{"compound": "reaction Pt(CH3)2(cod)* → Pt(CH3)(cod)* + CH3* on Si-terminated PtSi(011) (axes b < a < c)", "system": "cod: 1,5-cyclooctadiene", "method": "harmonic transition-state theory on RPBE//rev-vdW-DF2", "remark": "it probably has a faster way to split; DFT didn't follow the whole path", "log10 k_fwd (s⁻¹) at 200 °C": 8.1, "log10 k_fwd (s⁻¹) at 300 °C": 8.9, "log10 k_fwd (s⁻¹) at 400 °C": 9.5, "log10 of the backward rate constant in site⁻¹ s⁻¹ at 300 °C and unit coverages": -5.4, "reactive sticking coefficient at 300 °C (log10)": -8.1}
{"compound": "dissociation of adsorbed MoO₂F₂ into adsorbed MoO₂F and F on B-precovered Mo(110) (23.2 B atoms per nm²)", "system": "surface cell area 1.12 nm²", "method": "harmonic transition-state theory on RPBE//rev-vdW-DF2", "remark": "may be too fast, as any rise to the separated fragments isn't counted; the reactant is unbound in this method, so this means little", "log10 k_fwd (s⁻¹) at 200 °C": 7.3, "log10 k_fwd (s⁻¹) at 300 °C": 8.1, "log10 k_fwd (s⁻¹) at 400 °C": 8.7}
{"compound": "CH₃Cl(a) → CH₃(a) + Cl(a) on the Ir(111) facet", "method": "harmonic transition-state theory on optB88-vdW//rev-vdW-DF2", "remark": "the same calculation in rev-vdW-DF2 missed its lab check on barriers; a stray imaginary mode, so a lower structure may lie near; the program warned about an electronic state", "log10 k_fwd (s⁻¹) at 200 °C": 2.1, "log10 k_fwd (s⁻¹) at 300 °C": 4.0, "log10 k_fwd (s⁻¹) at 400 °C": 5.5, "log10 of the backward rate constant in site⁻¹ s⁻¹ at 300 °C and unit coverages": -4.3, "reactive sticking coefficient at 300 °C (log10)": -6.5}
{"compound": "formation of Al(CH₃)₂* and CH₃* from Al(CH₃)₃* on the Al/Ni-terminated (110) facet of NiAl already carrying 22.4 Ni adatoms per nm²", "system": "surface cell area 0.94 nm²", "method": "harmonic transition-state theory on r²SCAN+rVV10//rev-vdW-DF2", "remark": "the same calculation in rev-vdW-DF2 missed its lab check on clean surfaces' barriers; the surface itself rearranges; may include the slab's own magnetism; the program warned about an electronic state; the layer rearranges into a higher form than its reference, and a lower one may exist; an adsorbed state may be short-lived; may be too fast, as any rise to the separated fragments isn't counted", "log10 k_fwd (s⁻¹) at 200 °C": 11.7, "log10 k_fwd (s⁻¹) at 300 °C": 11.9, "log10 k_fwd (s⁻¹) at 400 °C": 12.1}